Calculated properties

## amorphous Si2N2O with NH2, OH and NH surface densities of 1.7, 3.4 and 3.4 nm⁻², respectively, etch step (*NH)2(*O)Si(OH) + HF(g) + H2O(g) → (*NH)(*O)SiF(OH) + *NH2 + H2O(g) (HF breaking the Si-N back bond, with H2O as the proton's relay), at the Si atom initially bonded to two O (1.62, 1.66 Å) and two N (1.70, 1.73 Å), 1.73 Å bond cleaved, 1.18 nm² surface cell
r2SCAN+rVV10 results
remark: not checked against measurements; its edge-sharing tetrahedra may be unusually reactive; one patch of a glass that a learned potential made; one site of one small amorphous model; the surface is metastable, as it has a lower form
reaction energy (from the separated reactants to the separated products): -1.21 eV
reaction energy (from the separated reactants to the adsorbed products, before desorption): -1.93 eV
desorption energy of the gaseous product: 0.72 eV

## WOCl4(a) + AlH3(a) → AlH3Cl(a) + WOCl3(a) on a W(110) surface
rev-vdW-DF2 results
remark: this method puts whole depositions too far uphill
reaction energy (each species adsorbed separately): -1.19 eV

## scission of surface-bound SiH(CH3)3 into surface-bound SiH(CH3)2 and CH3 on Mo(110)
r2SCAN+rVV10//rev-vdW-DF2 results
remark: not checked against measurements
reaction energy (each species adsorbed separately): -1.91 eV

## reaction Ru(dmpd)* + H* → Ru* + Hdmpd* on Ru(0001), Hdmpd: 2,4-dimethyl-1,3-pentadiene, dmpd: 2,4-dimethylpentadienyl
rev-vdW-DF2 results
remark: this method puts whole depositions too far uphill
reaction energy (each species adsorbed separately): 0.21 eV

## *SiH3N(C(CH3)(NCH3))(CH3) dissociation to *Me-amd + *SiH3 on the Si termination of RhSi(011) (MnP-type cell with b < a < c), Me-amd: N,N'-dimethylacetamidinate
rev-vdW-DF2 results
remark: not checked against measurements
reaction energy (each species adsorbed separately): -1.13 eV

## SiOCH model surface of methylated a-SiO2 (2.8 Si-CH3/nm², 1.4 OH/nm²), reaction C-H* + RuO4 → C-(RuO4·H)* at a full inhibitor layer of butyltrihydroxysilane (bound by Si(nBu)(OH)3 → SiC4H11O3* + H*; 2.8 per nm²), cell footprint 1.45 nm²
optB88-vdW//r2SCAN+rVV10 results
remark: not checked against measurements; one patch of a glass that a learned potential made; the slab may have a lower form
reaction energy (from the separated reactants to the adsorbed products): -0.74 eV

## non-crystalline silicon oxycarbide containing 9 atom % C but no H (simulation cell Si42C10O64), reaction Si-O + HCl → Si-Cl + H-O of one molecule with one Si-O bond, at a typical Si–O–Si linkage of 129°, breaking bond 1.66 Å, target Si bonded to 3 O and 1 C, leaving O to 2 Si
r2SCAN on r2SCAN+rVV10 geometries results
remark: the same calculation in r2SCAN+rVV10 missed its lab check on reaction energies; the glass is a bond-switching model
reaction energy (from the free gas and the empty glass, negative if favourable): 1.52 eV

## bare (010) face of beta-phase Ga2O3, ligand transfer O* + MoF6 → O-MoF5* + F*, which hands F to a top Ga atom (originally bonded to 3 O), simulation cell with a 1.37 nm² cross-section parallel to the surface
r2SCAN+rVV10 results
remark: not checked against measurements; other bonds change too; the surface is metastable, as it has a lower form
reaction energy (from the separated reactants to the product, at the best site found): -3.69 eV

## H atom transfer from adsorbed CH2C to the Si-terminated (112) surface of tetragonal WSi2, leaving CHC*
optB88-vdW//rev-vdW-DF2 results
remark: not checked against measurements; the surface itself rearranges
reaction energy (each species adsorbed separately): -0.22 eV

## reaction Ru(cyclo[CCHCHCHCH])* → Ru* + cyclo[CCHCHCHCH]* on Ru/Si-terminated CsCl-type RuSi(110)
optB88-vdW//rev-vdW-DF2 results
remark: this method puts whole depositions too far uphill
reaction energy (each species adsorbed separately): 1.15 eV

## elementary step CH3C(O)CHC(CH2)O* → CH3C(O)CHCCH2* + O* at the Al/Ir-terminated (110) surface of IrAl
r2SCAN+rVV10//rev-vdW-DF2 results
remark: not checked against measurements
reaction energy (each species adsorbed separately): 0.11 eV

## the reaction SiCl2N(C(CH3)(NCH3))(CH3)* → SiClN(C(CH3)(NCH3))(CH3)* + Cl* on Si-terminated CoSi2(111)
rev-vdW-DF2 results
remark: not checked against measurements
reaction energy (each species adsorbed separately): 0.21 eV

## decomposition CH2CH(O)CH2NC* → CH2CHCH2NC* + O* over Ni-terminated δ-Ni2Si(100), indexed with b < a < c
optB88-vdW//rev-vdW-DF2 results
remark: not checked against measurements
reaction energy (each species adsorbed separately): -0.72 eV

## amorphous HfO2 with 6.7 OH per nm², reaction [C2H5O]* + MoO2Cl2 → Cl* + [C2H5O]MoO2Cl at a full inhibitor layer of ethanol (bound by EtOH + OH* → C2H5O* + H2O; 5.9 per nm²), 1.19 nm² cell
HSE06-D3(BJ)//r2SCAN+rVV10 results
remark: not checked against measurements; in the adsorbed product the ligand only bridges to the surface; one patch of a glass that a learned potential made
reaction energy (from the separated reactants to the adsorbed products): -0.49 eV

## bare C54-TiSi2(001), reaction Ru(EtCp)(NC4H4) → Ru(EtCp)* + NC4H4* (Ru(EtCp)(NC4H4) = (ethylcyclopentadienyl)(pyrrolyl)ruthenium), 1.57 nm² cell
rev-vdW-DF2//r2SCAN+rVV10 results
remark: not checked against measurements; the slab has a lower form
reaction energy (from the separated reactants to the adsorbed products): -3.93 eV

## Cl-transfer step from adsorbed SiCl4 to the Ir(111) surface, SiCl4* → SiCl3* + Cl*
rev-vdW-DF2 results
remark: not checked against measurements
reaction energy (each species adsorbed separately): -1.52 eV

## the reaction CH3C* → CH3* + C* on Al/Co-terminated CoAl(110)
r2SCAN+rVV10//rev-vdW-DF2 results
remark: not checked against measurements; the slab's lower magnetic state isn't used
reaction energy (each species adsorbed separately): 0.48 eV

## reaction Si2H6* + I* → SiH3SiH2* + HI* on Si-terminated ZrSi2(021) (axes c < a < b)
RPBE//rev-vdW-DF2 results
remark: not checked against measurements; a pose with a barely broken bond is lower
reaction energy (each species adsorbed separately): 0.51 eV

## bare Cu(111), reaction C5H7O2* + H2O → Hacac + OH* at a full inhibitor layer of acetylacetone (enol) (bound by Hacac → C5H7O2* + ½ H2; 2.7 per nm²), 1.48 nm² cell
optB88-vdW//r2SCAN+rVV10 results
remark: r2SCAN+rVV10 missed its lab check on layers' densities and losses
reaction energy (from the separated reactants to the separated products): 0.67 eV

## Si* + MoF6* → SiF* + MoF5* on Si-terminated tetragonal MoSi2(112)
RPBE//rev-vdW-DF2 results
remark: this method puts whole depositions too far uphill; the surface itself rearranges
reaction energy (each species adsorbed separately): -0.23 eV

## amorphous Si3N4 with 4.3 NH2 and 4.3 NH per nm², reaction Mo(CO)6 → MoC6O6(NH2)* (in which the surface's Si-N bond parts, with what it took from the surface in brackets) at a full inhibitor layer of methanesulfonic acid (bound by MeSO3H + NH2* → CH3SO3* + NH3; 3.4 per nm²), 1.16 nm² cell
HSE06-D3(BJ)//r2SCAN+rVV10 results
remark: not checked against measurements; its edge-sharing tetrahedra may be unusually reactive; one patch of a glass that a learned potential made; the slab has a lower form
reaction energy (from the separated reactants to the adsorbed products): 0.25 eV

## reaction Mo((CH3)3CN)2(N(CH3)2)2* → Mo((CH3)3CN)(N(CH3)2)2* + (CH3)3CN* on Mo/N-terminated β-Mo2N(001)
r2SCAN+rVV10//rev-vdW-DF2 results
remark: this method puts whole depositions too far uphill
reaction energy (each species adsorbed separately): -0.07 eV

## elementary step CH3CH2CH2CH2* → CH3CH2CH2CH* + H* at the Al/Sc-terminated (111) surface of Al3Sc
rev-vdW-DF2 results
remark: not checked against measurements
reaction energy (each species adsorbed separately): -0.32 eV

## the reaction Ir(CH2CHCH2)2* → Ir(CH2CHCH2)(CH2CHCH)* + H* on Si-terminated IrSi(011) (axes b < a < c)
r2SCAN+rVV10//rev-vdW-DF2 results
remark: this method puts whole depositions too far uphill
reaction energy (each species adsorbed separately): -0.22 eV